We ran LAK on r²SCAN geometries on an O atom (bonded to 2 Ga and 1 Zn; 3.48 Å from the defect) at interstitial H (charge +1; as a hydroxyl; nearest metals Zn at 2.5 Å, In at 2.6 Å, Ga at 2.6 Å, Zn at 2.6 Å and Zn at 2.8 Å) in amorphous InGaZnO4 of low density (4.75 g/cm³) (remark: such values missed their lab check; a learned potential made the glass; includes a lasting rearrangement of the glass; the sign means little, as η is near 1) and found that its ¹⁷O NMR quadrupolar coupling parameter C_Q is 3.74 MHz.